{"compound": "BiSi3", "space_group": "Im-3m", "method": "r²SCAN", "mass density [g cm⁻³]": 5.848, "mean NN distance [Å]": 2.751, "mean interatomic distance between silicon and its 6 nearest neighbouring atoms [Å]": 2.751, "mean interatomic distance between bismuth and its 6 nearest neighbouring atoms [Å]": 2.751}
{"compound": "Si₂GeN₄", "space_group": "P2₁/m", "method": "GGA-PBEsol", "mass density [g cm⁻³]": 3.958, "mean NN distance [Å]": 1.748, "unit cell dimension a [Å]": 7.742, "b lattice parameter [Å]": 2.965, "cell length c [Å]": 7.774, "cell angle beta (conventional cell) [deg]": 119.6}
{"compound": "Sr4Se3S", "space_group": "Pm-3m", "method": "GGA-PBEsol", "mass density [g cm⁻³]": 4.421, "mean NN distance [Å]": 3.075, "unit cell dimension a [Å]": 6.151, "mean interatomic distance between selenium and its 6 nearest neighbouring atoms [Å]": 3.075, "mean interatomic distance between sulfur and its 6 nearest neighbouring atoms [Å]": 3.075}
{"compound": "WMo₂VO₈ (tungsten molybdenum vanadium oxide)", "space_group": "Cm", "method": "PBE+D3(BJ)", "mass density [g cm⁻³]": 6.854, "mean NN distance [Å]": 2.000, "unit cell dimension a [Å]": 20.35, "b lattice parameter [Å]": 2.802, "cell length c [Å]": 4.853, "cell angle beta (conventional cell) [deg]": 103.8}
{"compound": "MgCdZn3O5", "space_group": "Cm", "method": "GGA-PBEsol", "mass density [g cm⁻³]": 5.439, "mean NN distance [Å]": 1.990, "unit cell dimension a [Å]": 17.21, "b lattice parameter [Å]": 3.283, "cell length c [Å]": 4.631, "cell angle beta (conventional cell) [deg]": 105.6}
{"compound": "Al8N2As4SbP", "space_group": "Fmm2", "method": "r²SCAN", "mass density [g cm⁻³]": 3.761, "mean NN distance [Å]": 2.276, "unit cell dimension a [Å]": 7.635, "b lattice parameter [Å]": 7.667, "cell length c [Å]": 21.01, "mean interatomic distance between antimony and its 4 nearest neighbouring atoms [Å]": 2.557}
{"compound": "Al₅GaAs₅P", "space_group": "Pm", "method": "GGA-PBE", "mass density [g cm⁻³]": 3.655, "mean NN distance [Å]": 2.451, "unit cell dimension a [Å]": 5.689, "b lattice parameter [Å]": 4.029, "cell length c [Å]": 12.09, "cell angle beta (conventional cell) [deg]": 90.01}
{"compound": "ordered Cd₀.₅Zn₀.₅Te₀.₅Se₀.₅", "space_group": "Pmm2", "method": "GGA-PBE", "mass density [g cm⁻³]": 5.393, "mean NN distance [Å]": 2.612, "mean interatomic distance between tellurium and its 4 nearest neighbouring atoms [Å]": 2.744, "mean interatomic distance between selenium and its 4 nearest neighbouring atoms [Å]": 2.620}
{"compound": "Ge3C5", "space_group": "P-43m", "method": "GGA-PBE", "mass density [g cm⁻³]": 5.564, "mean NN distance [Å]": 1.783, "unit cell dimension a [Å]": 4.361, "mean interatomic distance between carbon and its 4 nearest neighbouring atoms [Å]": 1.851, "mean interatomic distance between germanium and its 4 nearest neighbouring atoms [Å]": 1.973}
{"compound": "ordered Sn₀.₆₂₅Si₀.₃₇₅", "space_group": "P4̄3m", "method": "GGA-PBEsol", "mass density [g cm⁻³]": 4.886, "mean NN distance [Å]": 2.639, "unit cell dimension a [Å]": 6.130, "mean interatomic distance between silicon and its 4 nearest neighbouring atoms [Å]": 2.621, "mean interatomic distance between tin and its 4 nearest neighbouring atoms [Å]": 2.677}
{"compound": "intermetallic YAg₂Au₂In", "space_group": "Imm2", "method": "LDA", "mass density [g cm⁻³]": 11.87, "mean NN distance [Å]": 2.848, "unit cell dimension a [Å]": 5.367, "b lattice parameter [Å]": 5.505, "cell length c [Å]": 7.701, "mean interatomic distance between silver and its 6 nearest neighbouring atoms [Å]": 2.708}
{"compound": "LiInF4", "space_group": "Cmmm", "method": "GGA-PBEsol", "mass density [g cm⁻³]": 4.493, "mean NN distance [Å]": 2.011, "mean interatomic distance between lithium and its 2 nearest neighbouring atoms [Å]": 2.003}
{"compound": "Ni4GeSi3", "space_group": "Pm", "method": "GGA-PBE", "mass density [g cm⁻³]": 6.449, "mean NN distance [Å]": 2.304, "unit cell dimension a [Å]": 5.250, "b lattice parameter [Å]": 3.375, "cell length c [Å]": 5.692, "cell angle beta (conventional cell) [deg]": 90.04}
{"compound": "ordered Mg₀.₇₅Zn₀.₂₅Se", "space_group": "Cmmm", "method": "GGA-PBEsol", "mass density [g cm⁻³]": 4.767, "mean NN distance [Å]": 2.681, "unit cell dimension a [Å]": 7.641, "b lattice parameter [Å]": 10.85, "cell length c [Å]": 3.819, "mean interatomic distance between selenium and its 6 nearest neighbouring atoms [Å]": 2.705}
{"compound": "ordered Sn₀.₁₂₅Si₀.₈₇₅", "space_group": "C2/m", "method": "r²SCAN", "mass density [g cm⁻³]": 3.017, "mean NN distance [Å]": 2.375, "unit cell dimension a [Å]": 25.86, "b lattice parameter [Å]": 3.940, "cell length c [Å]": 6.838, "cell angle beta (conventional cell) [deg]": 95.10}
{"compound": "Y₃GaO₆ (yttrium gallium oxide)", "space_group": "R3", "method": "GGA-PBEsol", "mass density [g cm⁻³]": 5.548, "mean NN distance [Å]": 2.087, "unit cell dimension a [Å]": 5.572, "cell length c [Å]": 14.44, "mean interatomic distance between yttrium and its 6 nearest neighbouring atoms [Å]": 2.273, "mean interatomic distance between gallium and its 6 nearest neighbouring atoms [Å]": 2.044}
{"compound": "CsHSeO4", "space_group": "P21/c", "method": "GGA-PBEsol", "mass density [g cm⁻³]": 3.756, "mean NN distance [Å]": 1.639, "unit cell dimension a [Å]": 8.334, "b lattice parameter [Å]": 6.047, "cell length c [Å]": 11.31, "cell angle beta (conventional cell) [deg]": 120.8}
{"compound": "Pt6Si3Ge", "space_group": "C2/m", "method": "GGA-PBEsol", "mass density [g cm⁻³]": 14.50, "mean NN distance [Å]": 2.487, "unit cell dimension a [Å]": 12.08, "b lattice parameter [Å]": 3.349, "cell length c [Å]": 7.515, "cell angle beta (conventional cell) [deg]": 90.61}
{"compound": "ordered Mg₀.₇₅Zn₀.₂₅Se₀.₅S₀.₅", "space_group": "Cm", "method": "r²SCAN", "mass density [g cm⁻³]": 3.180, "mean NN distance [Å]": 2.433, "unit cell dimension a [Å]": 14.96, "b lattice parameter [Å]": 4.046, "cell length c [Å]": 7.038, "cell angle beta (conventional cell) [deg]": 117.9}
{"compound": "AlIn₂Ga₃Sb₆ (aluminum indium gallium antimonide)", "space_group": "P31m", "method": "GGA-PBEsol", "mass density [g cm⁻³]": 5.414, "mean NN distance [Å]": 2.676, "unit cell dimension a [Å]": 7.631, "cell length c [Å]": 7.275, "mean interatomic distance between indium and its 4 nearest neighbouring atoms [Å]": 2.793, "mean interatomic distance between aluminum and its 4 nearest neighbouring atoms [Å]": 2.645}
{"compound": "K4AgAuSbAs", "space_group": "Cm", "method": "GGA-PBEsol", "mass density [g cm⁻³]": 4.416, "mean NN distance [Å]": 2.981, "unit cell dimension a [Å]": 7.879, "b lattice parameter [Å]": 10.19, "cell length c [Å]": 6.163, "cell angle beta (conventional cell) [deg]": 90.51}
{"compound": "InAlSe₃ (indium aluminum selenide)", "space_group": "R32", "method": "GGA-PBE", "mass density [g cm⁻³]": 5.276, "mean NN distance [Å]": 2.623, "unit cell dimension a [Å]": 6.756, "cell length c [Å]": 18.09, "mean interatomic distance between indium and its 6 nearest neighbouring atoms [Å]": 2.784}
{"compound": "ScInAl₂O₆ (scandium indium aluminum oxide)", "space_group": "R3", "method": "GGA-PBE", "mass density [g cm⁻³]": 4.996, "mean NN distance [Å]": 1.939, "unit cell dimension a [Å]": 5.151, "cell length c [Å]": 13.44, "mean interatomic distance between scandium and its 6 nearest neighbouring atoms [Å]": 2.141, "mean interatomic distance between indium and its 6 nearest neighbouring atoms [Å]": 2.209}
{"compound": "TiMo2WFe8", "space_group": "P3m1", "method": "LDA", "mass density [g cm⁻³]": 10.56, "mean NN distance [Å]": 2.389, "unit cell dimension a [Å]": 4.602, "cell length c [Å]": 7.458, "mean interatomic distance between molybdenum and its 16 nearest neighbouring atoms [Å]": 2.719, "mean interatomic distance between tungsten and its 16 nearest neighbouring atoms [Å]": 2.716}
{"compound": "intermetallic Co₃NiPd₄", "space_group": "R3̄m", "method": "GGA-PBEsol", "mass density [g cm⁻³]": 10.78, "mean NN distance [Å]": 2.598, "unit cell dimension a [Å]": 5.290, "cell length c [Å]": 12.61, "mean interatomic distance between cobalt and its 12 nearest neighbouring atoms [Å]": 2.622, "mean interatomic distance between nickel and its 12 nearest neighbouring atoms [Å]": 2.622}
{"compound": "Ni₁₀Pd₂CoFeMn₂", "space_group": "I4/mmm", "method": "GGA-PBEsol", "mass density [g cm⁻³]": 9.404, "mean NN distance [Å]": 2.458, "unit cell dimension a [Å]": 5.059, "cell length c [Å]": 14.14, "mean interatomic distance between iron and its 12 nearest neighbouring atoms [Å]": 2.473, "mean interatomic distance between cobalt and its 12 nearest neighbouring atoms [Å]": 2.465}
{"compound": "alpha-cristobalite GeO2", "space_group": "P41212", "method": "GGA-PBEsol", "mass density [g cm⁻³]": 3.899, "mean NN distance [Å]": 1.753, "unit cell dimension a [Å]": 4.981, "mean interatomic distance between germanium and its 4 nearest neighbouring atoms [Å]": 1.754, "experiment": "a = 4.99, c = 7.06 Å (α-cristobalite type); GeO2 (tetragonal, P42/mnm): density = 6.239 g/cm³ (298 K)"}
{"compound": "ordered Mg₀.₄Cd₀.₄Hg₀.₂Se", "space_group": "C2", "method": "r²SCAN", "mass density [g cm⁻³]": 5.172, "mean NN distance [Å]": 2.599, "unit cell dimension a [Å]": 13.53, "b lattice parameter [Å]": 6.068, "cell length c [Å]": 9.574, "cell angle beta (conventional cell) [deg]": 134.8}
{"compound": "LaCo4Ni", "space_group": "Cmmm", "method": "GGA-PBEsol", "mass density [g cm⁻³]": 8.674, "mean NN distance [Å]": 2.464, "unit cell dimension a [Å]": 4.787, "b lattice parameter [Å]": 8.854, "cell length c [Å]": 3.915, "mean interatomic distance between nickel and its 6 nearest neighbouring atoms [Å]": 2.526}
{"compound": "ordered CdTe₀.₂₅S₀.₇₅", "space_group": "P4̄3m", "method": "GGA-PBE", "mass density [g cm⁻³]": 4.917, "mean NN distance [Å]": 2.622, "unit cell dimension a [Å]": 6.104, "mean interatomic distance between tellurium and its 4 nearest neighbouring atoms [Å]": 2.791, "mean interatomic distance between sulfur and its 4 nearest neighbouring atoms [Å]": 2.598}
{"compound": "Si₄Ge₂CSn", "space_group": "Cm", "method": "GGA-PBE", "mass density [g cm⁻³]": 4.039, "mean NN distance [Å]": 2.218, "unit cell dimension a [Å]": 26.09, "b lattice parameter [Å]": 3.804, "cell length c [Å]": 6.655, "cell angle beta (conventional cell) [deg]": 104.8}
{"compound": "ScBN₂", "space_group": "Pmn2₁", "method": "GGA-PBEsol", "mass density [g cm⁻³]": 4.022, "mean NN distance [Å]": 1.651, "unit cell dimension a [Å]": 2.910, "b lattice parameter [Å]": 5.423, "cell length c [Å]": 4.384, "mean interatomic distance between scandium and its 4 nearest neighbouring atoms [Å]": 2.139}